Compound  Space group  Case  Method  Remark  Result
the reaction SiH3N(CH3)2* → N(CH3)2* + SiH3* on Co/Si-terminated CoSi(100) precovered with 0.6 iPr-dad per nm²  -  1.56 nm² cell, iPr-dad: 1,4-diisopropyl-1,4-diazabutadiene  harmonic transition-state theory on r2SCAN+rVV10//rev-vdW-DF2  the same calculation in rev-vdW-DF2 missed its lab check on clean surfaces' barriers; the energy of spin polarization is rev-vdW-DF2's; only an estimate, as no saddle converged; the slab's lower magnetic state isn't used; may be too fast, as any rise to the separated fragments isn't counted  log10 of the reaction probability per collision from the gas (300 °C, if the layer doesn't block it) 0.0
amorphous InGaZnO4 with 6.9 OH/nm²  -  band of the O-C stretch of CH bonded to two C and O (mixed with the C-C stretch of CH3 bonded to C; one mode per cell) at the reacting site after the step O-AlMe(OiPr)* + H2O → O-Al(OH)(OiPr)* + CH4 (earlier: AlMe2(OiPr) monomer binds at O-H and loses Me as CH4), 1.2 nm² cell  rev-vdW-DF2  such values missed their lab check in r2SCAN+rVV10; one small patch, and a learned potential made the glass; the product may have lower forms  harmonic wavenumber 922 cm-1
GaP  -  Pd(Ga), charge -3  DFT (r2SCAN)  such values missed their lab check, which had only other elements; one k-point can split like atoms by about 0.3 eV  initial-state P 2p binding-energy shift from the perfect crystal (mean over 4 atoms 2.3 Å from the defect's centre) -1.37 eV; initial-state Ga 2p binding-energy shift from the perfect crystal (mean over 11 atoms 3.8 Å from the defect's centre) -1.04 eV
Ru(0001) surface with a 1/4 ML p(2×2) oxygen adlayer in hcp hollow sites  -  C atom (bonded to 3 H and Si; one of 3 alike) of intact adsorbed SiMe3(OH), coverage 0.99 per nm²  r2SCAN+rVV10  -  bond length C-H 1.09 Å; bond length C-Si 1.85 Å; height above the adsorbate-free surface's top heavy atom 2.4 Å
rock salt GaN with Zn on 25% of the cation sites and Sn on 25% of the cation sites  -  stress-free, one quasi-random Ga24Zn12Sn12N48 cell  DFT (LDA)  the same calculation in HSE06 missed its lab check  calculated band gap (counting any defect levels) 1.1 eV
gaseous GeMe3(NEt2)  -  name: (diethylamino)trimethylgermane  binary-encounter-Bethe (BEB) theory on G0W0 levels//ωB97X-D3(BJ)  not checked against measurements  total electron-impact ionization cross section at 8 eV 0.0260 Å²; total electron-impact ionization cross section at 10 eV 0.407 Å²; total electron-impact ionization cross section at 12 eV 1.22 Å²; total electron-impact ionization cross section at 15 eV 3.96 Å²; total electron-impact ionization cross section at 20 eV 10.5 Å²; total electron-impact ionization cross section at 30 eV 19.7 Å²
SiH2I2(ads) on freestanding ML-WS2  -  coverage 0.72 per nm², intact  HSE06-D3//r2SCAN+rVV10  not checked against measurements  adsorption energy (negative if bound) -0.82 eV
non-crystalline In–Ga–Zn oxide with [In]:[Ga]:[Zn] = 2:1:1  -  O atom (bonded to 1 In, 1 Ga and 1 Zn; 3.40 Å from the defect) at an O vacancy with one H 3.7 Å away (charge -1; as H on metal; the missing O was bonded to 1 In, 1 Ga and 1 Zn; the metals nearest to the vacant site are In at 2.2 Å, In at 2.6 Å, Ga at 3.3 Å, Zn at 3.6 Å and Ga at 3.8 Å)  DFT (r2SCAN)  such values missed their lab check; a learned potential made the glass; it may ionize in a larger cell; metals trap two of the electrons, and in HSE06 such forms are almost never as stable as charge +1; includes a lasting rearrangement of the glass  quadrupole coupling C_Q of ¹⁷O 3.92 MHz; field-gradient asymmetry η 0.44
O vacancy in the vicinity of the a-HfO2/a-La2O3 interface  -  5.7 Å into the amorphous La2O3 from interface 1, at a site bonded to 4 La, Fermi level at the VBM of amorphous La2O3, against O2 molecules  HISS  one site in one model; not checked against measurements  formation energy (charge 0) 6.54 eV
non-crystalline Ga-Zn oxide of metal composition Ga:Zn = 2:1  -  O atom (bonded to 3 Ga and 1 Zn; 2.62 Å from the defect) at interstitial H (charge -1; as H on metal; nearest metals Ga at 1.6 Å, Ga at 2.5 Å, Ga at 2.9 Å, Ga at 3.0 Å and Ga at 3.2 Å)  DFT (r2SCAN)  such values missed their lab check; a learned potential made the glass; usually not the lowest form at this charge  quadrupole coupling C_Q of ¹⁷O 2.02 MHz; field-gradient asymmetry η 0.52
H_i defect in amorphous In-Ti oxide, cation ratio In:Ti = 5:1  -  -  hybrid DFT (HSE06)  a learned potential made the glass; probably too shallow; leaves out levels buried in the valence band  standard deviation over sites of the filled Kohn-Sham level of H (charge -1) 0.17 eV
gaseous Dy(C10H10F7O2)3(bipy) (C10H10F7O2 has SMILES CC(C)(C)C(=O)C=C([O-])C(F)(F)C(F)(F)C(F)(F)F)  -  from the crystal with space group P21/c, 4 formula units per primitive cell  rev-vdW-DF2  -  dipole moment 9.08 D; mean Dy-O bond length 2.314 Å; mean Dy-N bond length 2.537 Å
(101) surface of α-cristobalite SiO2 with 4.9 Q³ silanols/nm²  -  loss peak (mostly the O-H stretch of hydrogen-bonded OH bonded to Si) in the infrared difference spectrum (after less before, reacting groups only, field normal to the surface, 20 cm-1 line width) of the step O-HfCl(OH)2* + H2O → O-Hf(OH)3* + HCl (earlier: HfCl4 binds at O-H and loses Cl as HCl, then H2O replaces the grafted group's Cl with OH, releasing HCl (twice)), 1.6 nm² cell  r2SCAN+rVV10  not checked against measurements; the product may have lower forms  infrared intensity lost (per cell, as that of one line of the same height) 180 km/mol
otherwise H-covered Ge(001)-2×1  -  reaction SiCl4(g) → SiCl3* + Cl* (dissociative adsorption; SiCl3 goes to the Ge atom and Cl to the Sn atom) at neighbouring atoms of two dimers in one row (bare Ge and bare Sn), 2.56 nm² cell  r2SCAN+rVV10  this method missed its lab check on barriers; a lower path may exist  activation barrier (from the adsorbed state) 0.52 eV; transition-state energy (relative to the separated reactants) 0.06 eV; reverse barrier (from an intermediate) 1.86 eV; overall barrier (largest rise from any state to a later one) 0.52 eV
SiH3(NiPr2) on the clean wurtzite ZnO(10-10) surface  -  coverage 0.75 per nm², intact  r2SCAN+rVV10  at best metastable, as a reacted form is lower in r2SCAN+rVV10  deformation energy of the surface 0.35 eV; deformation energy of the adsorbate 0.40 eV; interaction energy of the deformed adsorbate and surface -2.23 eV; nonlocal dispersion term of the adsorption energy -0.61 eV
monoclinic HfO2  -  (Nb(Hf)–F(i)) defect complex, charge -2, spin 1, about C1 symmetry, nucleus: F with 3 Hf at 2.19 to 2.40 Å and 5 O at 2.28 to 2.51 Å, part of the defect, 3.26 Å from the atom with the most spin  hybrid DFT (HSE06)  in a test radical the isotropic part was over 25% off the all-electron value  isotropic ¹⁹F hyperfine coupling a 1.35 MHz; axial ¹⁹F hyperfine coupling b (A∥ = a + 2b) 2.92 MHz
TiTaN2  I41/amd  H migration by the interstitial mechanism, no tunneling, in the slowest direction, along [001]  RPBE + harmonic transition-state theory on rescaled r2SCAN geometries and vibrations  not checked against measurements; the real crystal is probably full of vacancies, unlike this ideal one; most of the impurity would be trapped at vacancies, so a measured diffusivity would be lower  log10 of the diffusivity in m²/s (100 °C) -16.5; log10 of the diffusivity in m²/s (400 °C) -11.8; log10 of the diffusivity in m²/s (800 °C) -9.5; activation energy of diffusion (Arrhenius slope at 400 °C) 0.79 eV; log10 of the diffusion prefactor D0 in m²/s (400 °C) -5.8
HfZrO4  Pc  (Y(Zr)–H(i)) defect complex, net spin 1 μB at charge -1 and 0 μB at charge -2, in a metastable form at charge -1  DFT (r2SCAN)  one charge is never the lowest (negative U); such values missed their lab check  relaxation energy (charge -1, from the geometry of charge -2) 1.55 eV; Huang Rhys factor (charge -1, from the geometry of charge -2) 61; effective phonon energy (charge -1, along the -1/-2 configuration coordinate) 22 meV; relaxation energy (charge -2, from the geometry of charge -1) 2.33 eV; Huang Rhys factor (charge -2, from the geometry of charge -1) 69; effective phonon energy (charge -2, along the -1/-2 configuration coordinate) 31 meV
Ag3Sn  Pmmn  D0a structure, axes b < c < a, in shear on (010) along [100], other stresses relaxed  DFT (r2SCAN)  -  true shear stress (at 1.4% shear strain) 0.45 GPa; true shear stress (at 3.5% shear strain) 1.10 GPa; true shear stress (at 7% shear strain) 2.07 GPa; true shear stress (at 8.8% shear strain) 2.40 GPa; true shear stress (at 9.6% shear strain) 2.53 GPa; true shear stress (at 10.5% shear strain) 2.60 GPa
TaC  Fm-3m  free-standing 0.44 nm diameter [100] nanowire, 6 atoms per repeat, as Ta3C3  DFT (r2SCAN)  this method missed its lab check on elements' work functions  work function 3.72 eV
Zn4SeS3  P-43m  Gd on Zn's site, an ordered alloy  DD-RSH-CAM  the carriers may be the host's own; a further charge may be stable; this method missed its lab check  highest stable charge 1 e
CoSi2  Fm-3m  free-standing 1.24 nm thick (100) film, 9 atomic layers, both faces Si-terminated, with 7.1 O atoms/nm² adsorbed in an ordered layer on the top face, 300 K, current along [001]  RPBE on rescaled r2SCAN geometries  not checked against measurements  ballistic conductance per width (Fermi level shifted by -0.2 eV) 10.0 G₀/nm; ballistic conductance per width (Fermi level shifted by -0.1 eV) 9.38 G₀/nm; ballistic conductance per width (Fermi level shifted by +0.1 eV) 8.52 G₀/nm; ballistic conductance per width (Fermi level shifted by +0.2 eV) 8.23 G₀/nm
the reaction ZrCp2Cl2* → ZrCp2Cl* + Cl* on Al-terminated D023-ZrAl3(110)  -  -  RPBE//rev-vdW-DF2  the barrier may be too low, as DFT didn't follow the whole path  activation barrier from the adsorbed reactant 0.84 eV; energy of the transition state relative to the gas-phase reactant 0.83 eV
clean Ta(110) single-crystal surface  -  ordered monolayer of the amine C12H27N (R-NH2 → RNH2*, R = dodecyl), 4.35 molecules per nm², 1 per cell  rev-vdW-DF2  this kind of calculation missed its lab check  monolayer thickness (from the uncoated surface's top atom to the molecules', not counting H) 15.2 Å